Computed values

Task: estimate the ωB97X-D3(BJ) result for the gas-phase oxidative addition Ir(hfac)(CO) + SiH4 → IrH(SiH3)(hfac)(CO) (hfac: hexafluoroacetylacetonate).
Answer: Hirshfeld charge on the Ir in the first reactant 0.16 e, Si-H distance (reacting bond in the second reactant) 1.48 Å, Si-H Mayer bond order (reacting bond in the second reactant) 0.96 and Hirshfeld charge on the Si in the second reactant 0.29 e

Q: What does ωB97X-D3(BJ) give for the gas-phase oxidative addition Ir(EtCp) + CH4 → IrH(EtCp)(CH3)?
A: The Hirshfeld charge on the Ir in the first reactant is 0.04 e, the C-H distance (reacting bond in the second reactant) is 1.10 Å, the C-H Mayer bond order (reacting bond in the second reactant) is 1.00 and the Hirshfeld charge on the C in the second reactant is -0.17 e.